When LuYSi2O7 in C2, no. 5 ((001) biaxial strain, ε_∥ = +1.6%, ε_⊥ = 0) is calculated with DFT (PBE), the mean nearest-neighbour distance is 1.765 Å, the minimum first-shell coordination distance d_min of O is 1.651 Å and the maximum distance from O to its first-shell neighbors is 1.658 Å. When an ultrathin sheet of BiSbSe3 (in-plane ε_xx = ε_yy = +4%) is calculated with r2SCAN meta-GGA (remark: doubtful), the valence band maximum below the vacuum level is 6.07 eV.